| crystal | case | functional | remark | activation barrier (from the adsorbed state) [eV] | transition-state energy (relative to the separated reactants) [eV] | reverse barrier (from the adsorbed products) [eV] |
|---|---|---|---|---|---|---|
| bare siloxane-reconstructed α-quartz SiO2(0001) | etch step (*O)3SiF + HF(g) + HF(g) → (*O)2SiF2 + *OH + HF(g) (HF breaking the Si-O back bond, with a second HF as the proton's relay; once the site has reacted with 1 HF), cell area 1.44 nm² | HSE06-D3(BJ)//r2SCAN+rVV10 with a CCSD(T) cluster correction | r2SCAN+rVV10 missed its lab check on barriers | 1.04 | 0.44 | 0.44 |